First-principles data

At the PBEsol level, a random distribution of W on the Ir sublattice of Ir (iridium) (Fm-3m) (defect-to-lattice-site ratio 5.8:100) shows a typical d_NN(W–W) of 3.49 Å, a typical shortest W–Ir distance for each W atom of 2.66 Å and a typical d_NN(Ir–Ir) of 2.69 Å.